{"compound": "zinc telluride", "space_group": "F-43m, No. 216", "system": "Ge substituting for Te (Ge(Te))", "method": "DD-RSH-CAM", "spectral width of the emission at room temperature (e⁻ capture, initial q = -1) [eV]": 0.33}
{"compound": "beta-silicon nitride", "space_group": "P6_3/m, No. 176", "system": "Zn substituting for Si (Zn(Si)), charge -1, spin 1/2, about Cs symmetry, nucleus: N with 2 Si at 1.74 Å and 1 Zn at 1.99 Å, with the most spin", "method": "DFT-HSE06", "¹⁴N principal hyperfine coupling constant (smallest in magnitude) [MHz]": -9.36, "nitrogen-14 hyperfine interaction tensor eigenvalue with the middle absolute value [MHz]": -9.92, "¹⁴N HFC tensor principal value of greatest magnitude [MHz]": 98.9, "core-polarization contribution to the ¹⁴N isotropic hyperfine coupling constant [MHz]": -35.9}
{"compound": "bare (010) surface of β-Ga2O3", "system": "reaction Ga* + SiF4(g) → [1 Si in Ga's place, with 1 F adsorbed]* + GaF3(g) at a top Ga atom (originally bonded to 3 O), cell area 1.37 nm²", "method": "ωB97M-V//r2SCAN+rVV10", "remark": "not checked against measurements; the surface is metastable, as it has a lower form", "conversion energy ΔE_conv [eV]": 0.15}
{"compound": "boron arsenide", "space_group": "F-43m, No. 216", "system": "coherent twin boundary with (111) as the twin plane, rotation twin, 3% tensile strain normal to the plane, including the work done against that constant stress", "method": "HSE06 on r2SCAN geometries", "remark": "not checked against measurements", "fault energy per unit area [mJ/m²]": -1.8}
{"compound": "an adlayer of BH on Ir(211)", "system": "1.09 nm² cell", "method": "r2SCAN+rVV10//rev-vdW-DF2", "integral formation energy per adsorbate at 20.1 nm⁻², BH3(g)/H2(g) references [eV]": -1.85, "integral formation energy per adsorbate at 21.0 nm⁻², BH3(g)/H2(g) references [eV]": -1.77, "integral formation energy per adsorbate at 21.9 nm⁻², BH3(g)/H2(g) references [eV]": -1.71, "integral formation energy per adsorbate at 23.8 nm⁻², BH3(g)/H2(g) references [eV]": -1.57}
{"compound": "amorphous SiO2 with 4.1 F per nm²", "system": "C atom (in CH3; bonded to 3 H, and to Si of the surface) of reacted AlMe2Cl (split into CH3AlCl (on O) and CH3 (on Si)), coverage 0.69 per nm²", "method": "r2SCAN ΔSCF on r2SCAN+rVV10 geometries", "remark": "its lab check passed, but had no case like this; one small patch, and a learned potential made the glass; the surface is metastable, as it has a lower form; other products may be lower", "C 1s binding energy (referenced to the vacuum level of the adsorbate-free surface, calibrated to one measured line) [eV]": 290.53}
{"compound": "RuTi", "space_group": "Pm-3m", "system": "Co migration by the vacancy mechanism, on Ru's site, paired with a vacancy of Ru", "method": "PBEsol on r2SCAN geometries", "remark": "not checked against measurements; an upper bound; activation energies built on it missed their lab check", "activation energy for migration in three dimensions [eV]": 4.19, "peak energy of the highest impurity–vacancy exchange step, measured from the most strongly bound impurity–vacancy pair [eV]": 3.24}
{"compound": "gaseous Fe(CO)4", "method": "PBE0-D3(BJ)", "remark": "a ground state's spin is unsure", "E(singlet) − E(triplet) [kJ mol⁻¹]": 39.7}
{"compound": "peroxide defect formed by hole self-trapping (charge state +2) in amorphous In-Ga-Zn-O (In:Ga:Zn = 4:2:3)", "system": "Fermi level at the conduction band minimum, against the perfect film", "method": "HISS", "remark": "a learned potential made the glass; not checked against measurements, and a related check on crystals missed", "standard deviation over sites at the top of the valence band of the formation energy (charge +2) [eV]": 0.43}
{"compound": "cleavage of the Ga(OH)–O bond in gas-phase GaO(OH)", "method": "B2GP-PLYP-D3(BJ)//ωB97X-D3(BJ)", "remark": "not checked against measurements", "bond dissociation energy D_0 [eV]": 3.27}
{"compound": "Cu5 cluster adsorbed on clean TiN(100)", "system": "before reaction with the surface", "method": "r2SCAN+rVV10", "remark": "this method missed its lab check; the flat form isn't level", "energy of the heaped or upright form less the flat-lying form [eV]": -0.54}
{"compound": "neutral Be atom interacting with a neutral F atom in vacuum", "system": "ΔE = E_pair − ΣE_atom, lowest electronic state identified", "method": "scalar-relativistic r2SCAN", "remark": "not checked against measurements", "interatomic potential energy U(r) at r = 0.05 Å [eV]": 7543.7, "interatomic potential energy U(r) at r = 0.07 Å [eV]": 4846.5, "interatomic potential energy U(r) at r = 0.1 Å [eV]": 2927.1, "interatomic potential energy U(r) at r = 0.125 Å [eV]": 2075.7, "interatomic potential energy U(r) at r = 0.15 Å [eV]": 1531.6, "interatomic potential energy U(r) at r = 0.2 Å [eV]": 899.4}